Relaxed structures from a DFT study of the etch step ClF3(g) → ClF2 (near the surface, with no covalent bond to it) + F (on 3 Mo), where the ClF2 is held as an anion (ClF3 breaking its Cl-F bond) on monolayer MoS2, with one top S in 16 missing

They can include metastable forms, forms that only their symmetry keeps from distorting, and reference structures, such as a clean host or a free molecule. Many lattices were held, and may come from another functional. Learned potentials proposed many of the starting structures, and made any amorphous part.

A slab (1 Cl, 3 F, 16 Mo and 31 S atoms), relaxed in r2SCAN+rVV10 with the first atom held:
51
Lattice="12.6927 0 0 -6.3464 10.9922 0 0 0 20" pbc="T T F"
S 1.587 0.916 6.052
S 11.057 0.919 6.046
S 3.142 9.193 6.046
S 6.321 9.171 6
S 4.739 0.929 6.093
S 7.9 0.93 6.09
S -0.025 3.672 6.071
S 3.157 3.667 6.087
S 6.321 3.667 6.093
S 9.488 3.672 6.082
S -1.616 6.424 6.076
S 1.563 6.422 6.071
S 4.756 6.405 6.052
S 7.894 6.407 6.054
S -3.193 9.189 6.054
S -0.027 9.175 6.082
Mo -0.027 1.81 7.602
Mo 3.144 1.834 7.642
Mo 9.499 1.835 7.636
Mo -1.616 4.587 7.63
Mo 1.567 4.586 7.629
Mo 4.74 4.596 7.642
Mo 7.906 4.597 7.639
Mo -0.025 7.342 7.63
Mo 6.325 7.348 7.574
Mo -3.224 7.352 7.615
Mo 3.174 7.354 7.602
Mo -4.791 10.078 7.575
Mo -1.619 10.083 7.639
Mo 1.569 10.084 7.636
Mo 4.737 10.084 7.572
Mo 6.323 1.84 7.652
F 6.324 9.168 8.732
S 1.536 0.873 9.169
S 4.728 0.918 9.204
S 7.92 0.917 9.204
S 11.1 0.877 9.164
S -0.025 3.648 9.172
S 3.146 3.675 9.194
S 6.324 3.682 9.204
S 9.498 3.674 9.193
S -1.628 6.431 9.176
S 1.583 6.434 9.171
S 4.767 6.472 9.169
S 7.875 6.462 9.172
S -3.249 9.178 9.172
S -0.023 9.166 9.193
S 3.199 9.176 9.164
F 7.222 8.652 11.071
Cl 5.606 9.58 11.377
F 4.012 10.495 11.593

A slab (1 Cl, 3 F, 16 Mo and 31 S atoms), relaxed in r2SCAN+rVV10 with the first atom held:
51
Lattice="12.6927 0 0 -6.3464 10.9922 0 0 0 20" pbc="T T F"
S 1.587 0.916 6.052
S 6.325 9.171 6
S 4.752 0.929 6.111
S 7.914 0.93 6.112
S 11.074 0.912 6.058
S -0.015 3.677 6.085
S 3.168 3.673 6.1
S 6.331 3.671 6.111
S 9.496 3.67 6.101
S -1.603 6.424 6.087
S 1.573 6.427 6.088
S 4.768 6.42 6.062
S 7.892 6.418 6.06
S -3.192 9.194 6.063
S -0.013 9.183 6.103
S 3.165 9.194 6.061
Mo -0.015 1.814 7.613
Mo -1.605 4.59 7.644
Mo 1.576 4.59 7.643
Mo -3.217 7.347 7.616
Mo -0.016 7.346 7.646
Mo 3.187 7.356 7.618
Mo 6.331 7.399 7.577
Mo -4.835 10.066 7.563
Mo 4.794 10.062 7.575
Mo 3.153 1.833 7.651
Mo 6.332 1.844 7.672
Mo 9.511 1.833 7.654
Mo 4.752 4.603 7.654
Mo 7.911 4.601 7.654
Mo -1.605 10.094 7.658
Mo 1.586 10.088 7.656
S -3.284 9.172 9.141
S 1.524 0.855 9.165
S 4.733 0.927 9.22
S 7.932 0.921 9.22
S 11.142 0.854 9.17
S -0.014 3.652 9.182
S 3.154 3.677 9.206
S 6.331 3.69 9.219
S 9.509 3.677 9.207
S -1.621 6.433 9.186
S 1.592 6.435 9.184
S 4.786 6.501 9.172
S 7.875 6.495 9.17
S -0.009 9.167 9.211
S 3.25 9.169 9.172
F 6.79 9.153 10.964
Cl -4.295 9.069 11.699
F -2.747 8.978 12.466
F -5.012 9.031 13.189
